According to HSE06 on r²SCAN geometries, an O atom (bonded to 1 In, 1 Ga and 1 Zn; 3.66 Å from the defect) at interstitial H (charge -1; as H on metal; nearest metals In at 1.8 Å, Ga at 2.7 Å, Zn at 2.9 Å, Ga at 2.9 Å and In at 2.9 Å) in a-InGaZnO₄ (cooling rate 3 K/ps) (remark: such values missed their lab check; a learned potential made the glass; usually not the lowest form at this charge; includes a lasting rearrangement of the glass) has a ¹⁷O quadrupolar coupling constant C_Q of 5.88 MHz. According to ωB97M-V//r²SCAN+rVV10, tetrakis(tert-butoxo)hafnium adsorbed on a full inhibitor layer of acetylacetone (enol) (bound by Hacac + OH* → C5H7O2* + H2O; 3.3 per nm²), less one molecule per cell, on amorphous HfO₂ surface with an OH density of 6.7 nm⁻² (1.19 nm² supercell) (remark: not checked against measurements; crowded by its periodic images; one patch of a glass that a learned potential made) has an E_ads of the molecule (negative = bound) of -1.06 eV. At the PBEsol on rescaled r²SCAN geometries level, a self-supporting film (orientation (110), thickness 3.04 nm) of nickel monoaluminide (Pm3̄m) (15-atomic-layer slab, ordered O adsorption on the top side at a coverage of 8.6 × 10¹⁴ atoms/cm², conduction along [001] at 300 K) (remark: not checked against measurements) shows a Sharvin conductance per unit width of 32.3 G₀/nm, a specific ballistic conductance G_b/A of 0.824 ×10¹⁵ S/m², a per-area ballistic conductance ratio (G/A)/(G/A)_bulk of 0.828, a conductivity relative to bulk at the same constant relaxation time of 0.655 and a G_bal/G_bal,clean along the same crystal direction of 0.861. According to r²SCAN+rVV10, the reaction O-H* + (O)2Si(OEt)2* → (O)3Si(OEt)* + EtOH (later ligand exchange; following O-H* + Si(OEt)4 → O-Si(OEt)3* + EtOH and then O-H* + O-Si(OEt)3* → (O)2Si(OEt)2* + EtOH; the grafted Si is bonded to two O of the surface) on amorphous SiO₂ surface with an OH density of 4.1 nm⁻² (1.45 nm² surface cell) (remark: not checked against measurements; one patch of a glass that a learned potential made) has a reaction energy to the separated products at the best site found of 1.58 eV. According to DFT-PBEsol, the band of the umbrella of CH3 bonded to Si (3 modes per cell) at the reacting site after the step Si-H* + SiMe3(NMe2) → Si-SiMe3* + HNMe2 on (2×1)-reconstructed Si(100) surface with each dimer atom capped by a single H (cell area 1.2 nm²) (remark: not checked against measurements; the product may have lower forms; rough, from few k-points) has an in-plane IR intensity per cell (x + y) of 41 km/mol. At the r²SCAN ΔSCF on r²SCAN+rVV10 geometries level, a Cl atom (bonded to Al, and to Ru of the surface) of intact adsorbed AlCl3 on Ru(0001)-p(2×2)-O (θ = 1/4, hcp sites) (adsorbed at an areal density of 0.99/nm²) (remark: its lab check passed, but had no case like this) shows a Cl 2p3/2 BE (vs. E_F, one-point calibration to experiment) of 198.78 eV. According to PBEsol on HSE06 geometries, N on O's site next to interstitial H in monoclinic ZrO2 (P21/c) (charge +1, spin 1/2, on the O site with 3 Zr at a mean 2.09 Å, about C1 symmetry, nucleus: Zr with 6 O at 2.10 to 2.22 Å, 1 N at 2.22 Å and 1 H at 2.38 Å, 2.22 Å from the atom with the most spin) (remark: this charge is never the stable one; the isotropic part is numerically unsure by about 3 MHz; the isotropic part lacks core polarization) has a ⁹¹Zr isotropic hyperfine coupling constant of 4.75 MHz. According to PBE0-D3(BJ)//ωB97X-D3(BJ), the gas-phase ion-pair formation e⁻ + TaHCl4 → TaCl4⁺ + H⁻ + e⁻ (remark: not checked against measurements) has a thermodynamic threshold (T = 0 K) of 8.94 eV. According to HSE06 on r²SCAN geometries, a Ga atom (bonded to 5 O; 3.32 Å from the defect) at an O vacancy (charge 0; the missing O was bonded to 3 In and 1 Ga; nearest metals Ga at 1.8 Å, In at 1.8 Å, In at 2.2 Å, In at 2.5 Å and Ga at 3.3 Å) in amorphous In-Ga oxide (In:Ga = 1:1) (remark: such values missed their lab check; a learned potential made the glass) has a ⁷¹Ga quadrupole coupling C_Q (eQV_zz/h) of -19.9 MHz. According to r²SCAN on r²SCAN+rVV10 geometries, a Ru atom (in C8H8O2Ru; bonded to 6 C, and to O of the surface) of the adsorbed product of the step Ru(chd)(CO)3 → Ru(chd)(CO)2* + CO (chd = 1,3-cyclohexadiene) on hydroxylated α-Al₂O₃(0001) surface with 15.3 bridging OH groups per nm² (adsorbed at an areal density of 0.73/nm²) (remark: the product may have lower forms) has a ground-state QTAIM charge of Ru of 0.74 e, a Bader charge on core-ionised Ru, counting the hole's positive charge of 0.42 e and an increase in the adsorbate's Bader electron population with the core hole (an overestimate of the charge transfer) of 0.15. At the PBEsol on r²SCAN+rVV10 geometries level, a slab model of the monoclinic Hf₀.₅Zr₀.₅O₂ (111) surface (P21/c, free-standing, 5 cation layers) (Hf/Zr alternating plane by plane, after adsorption of 3 H₂O per side per 49 Å² cell) (remark: the same calculation in r2SCAN+rVV10 missed its lab check) shows a surface formation energy (mean of both faces, relative to the crystal and free H2O at 0 K) of 0.0 J/m² and an energy of adsorption on the initially bare film, per H₂O (negative when energetically favoured) of -1.390 eV. At the PBE0-D3(BJ)/SMD//B3LYP-D4 level, Si–H bond cleavage in SiH(SiH₃)₂-H (Si cluster model) by H2O in aqueous solution (1 further explicit water, in pure water, direct path with no adduct) (remark: this method missed its lab check; the change with temperature is unreliable) shows a log10 of the Eyring rate constant per bond (s⁻¹) in pure water at 80 °C of -10.9 and a log10 of the Eyring rate constant per bond (s⁻¹) in pure water at 160 °C of -7.9.